First-principles data

crystal & space group & case & method & remark & result \\
\hline
Ba2F5 & Ibam & substitutional S impurity at the F site (site 2 of 3), 1 in 20 & r²SCAN & doubtful: the average over energy may be far from the value at the Fermi level itself, and can even change the other way & electronic density of states near the Fermi level (within about 0.4 eV) 0.117 states/eV per atom \\
TlCuMnSe2 & I-4m2 & substitutional Bi impurity at the Mn site, 1 in 5 & HSE & not the ground state & substitution energy 2.83 eV \\
TiSiGe & Fdd2 & - & TPSS & - & electronic density of states near the Fermi level (within about 0.4 eV) 0.362 states/eV per atom \\
Sc7Hf2 & P-31m & neutral H in an interstitial position, 27-atom cell, Sc-rich & rev-vdW-DF2 & doubtful: it includes the strain energy of another functional's geometry & ΔEf -0.83 eV \\
Hf2TiCu4Si4 & C2/m & neutral Cu antisite on the Si site (next to 2 Cu, 4 Hf, 1 Si and 2 Ti), 33-atom cell, from the pure elements & PET-OMat-S (machine-learned potential) & - & ΔEf 1.36 eV \\
Ti4CuSi4 & C2/m & (010) surface, 5.4 Å film & SG4 & - & theoretical E_gap 0.00 eV \\
Hg2Zn3Se4Te & R3m & neutral Zn vacancy (next to 4 Se), 40-atom cell, from the pure elements & DFT-LDA & doubtful: it includes the strain energy of another functional's geometry & ΔEf 3.03 eV \\
Cs2BrClF2 & I4mm & neutral Cs vacancy (site 1 of 2), 30-atom cell & AM05 & - & net spin magnetization integrated over the cell 0.996 Bohr magnetons; largest local magnetic moment (spin contribution) 0.115 Bohr magnetons \\
CuGa2Te4 & I-42m & (101) surface, 5.2 Å film & r²SCAN & - & electronic density of states near the Fermi level (within about 0.2 eV) 1.107 states/eV per atom \\
RbGaH2 & Pnma & - & TASK & - & theoretical widest DOS gap near the Fermi level EF 2.483 eV; theoretical highest occupied to lowest unoccupied eigenvalue gap 2.483 eV \\
wolframite-type gallium niobate & - & - & TM & doubtful: it includes the strain energy of another functional's geometry & ΔHf -2.42 eV/atom \\
WTi3O8 & Immm & (001) surface, 10.0 Å film & HSE & - & workfunction 4.35 eV \\